Crystal & Space group & Method & Result \\
\hline
Hg4O2BrF & C2 & r2SCAN+D4 & formation energy -0.7 eV per atom \\
CsAuTe & Pnma & r²SCAN & magnetic moment 0.0 μB per atom \\
CaReN3 & C2/c & r²SCAN & calculated band gap 2.2 eV \\
CsCaLuF₆ & #216 & r²SCAN & calculated band gap 7.1 eV \\
Li₃Al₂ & #166 & GGA-PBE & density 1.54 g/cm³; energy above competing phases -8 meV/atom; cohesive energy 2.53 eV/atom; states at Fermi level 0.20 per eV per atom \\
YCo₃B₂ & #191 & GGA-PBE & formation energy -0.5 eV per atom \\
LiPbBr₃ & #63 & r²SCAN & magnetic moment 0.0 μB per atom \\
Rb₄Au₅ & #47 & r²SCAN & magnetic moment 0.0 μB per atom \\